Compound, Symmetry, System, Theory, Result
cubic CuMo3, Pm-3n, -, MS2, density of states within about 0.4 eV of the Fermi level 0.819 states/eV per atom
orthorhombic CuNi5Ge2, Pbam, "neutral Cu monovacancy, supercell of 32 atoms", GGA-PBEsol, density of states within about 0.4 eV of the Fermi level 0.501 states/eV per atom
tetragonal GaFe6Si, P4/mmm, "substitutional Al on the Ga site, on 1 of 4 sublattice sites", r²SCAN, density of states within about 0.4 eV of the Fermi level 0.733 states/eV per atom; spin polarisation near the Fermi level -44.06 %; net spin moment of the cell 53.32 μB; largest spin moment on one atom 2.571 μB
Ta5MoN6, P31m, "neutral H interstitial, 36-atom cell", r²SCAN, density of states within about 0.4 eV of the Fermi level 0.334 states/eV per atom